Calculations on the (100) surface of CaRuB in P4/nmm (9.9 Å film) with DFT (LDA) yield a work function of 3.27 eV.
With HSE12, we obtain for a Hf substitutional on Ti (site 1 of 2) in Ti3NbO8 in C2/m (1/12 substitution) (remark: doubtful: the cells may differ in a second way, such as a distortion that only some of them made, so their differences needn't come from the stated change) a density of states N(E) averaged over approximately E_F ± 0.4 eV of 0.228 states/eV per atom.
Calculations on Cu substituting for Ni in MgTiNi4 in F-43m (1 in 16) with BEEF-vdW yield a density of states N(E) averaged over approximately E_F ± 0.4 eV of 0.901 states/eV per atom.
Calculations on CoRu3 (0001) in P63/mmc (t_film = 8.3 Å) with DFT-PBEsol yield a work function of 5.25 eV.
Calculations on Ga2TeS in P63mc with r²SCAN+D3(BJ) yield an enthalpy of formation of -0.55 eV per atom.
With r²SCAN+D4, we obtain for a neutral vacancy on the Cd sublattice in CdCs2S2 in Ibam (50-site supercell) a net spin magnetic moment per cell of 2 μ_B and a maximum local spin moment of 0.273 μ_B.
With AM05, we obtain for an In substitutional on Al (site 4 of 4) in Al4Ga4As7Sb in Cm (1/8 substitution) a calculated largest energy gap near the Fermi level of 0.488 eV and a calculated HOMO-LUMO gap of 0.488 eV.
Calculations on a Se substitutional on Te (next to 3 Ge and 3 Sc) in a sheet of ScGeTe3 (1/12 substitution) with N12 yield a work function of 5.01 eV.
Calculations on AlGa5Mg6 (001) in Immm (t_film = 19.2 Å) with DFT-r2SCAN (remark: doubtful) yield a work function of 3.75 eV.
With DFT-r2SCAN, we obtain for CoW (11-20) in R-3m (t_film = 4.0 Å) a work function of 4.07 eV.
With GAM, we obtain for a neutral Ta-on-Nb antisite (6-fold site) in Nb3Ta2C4 in C2/m (27 atoms per supercell, pure elements as reference) (remark: doubtful: it includes the strain energy of another functional's geometry) a defect formation enthalpy ΔH_f of -0.09 eV.
With DFT-PBEsol, we obtain for a La substitutional on Ba in ReZnBa2O6 in Fm-3m (1/8 substitution) (remark: doubtful: the moment doesn't fit the electron count, so bands are partly filled on this k-mesh) a net spin magnetic moment per cell of 4.81 μ_B and a maximum local spin moment of 0.586 μ_B.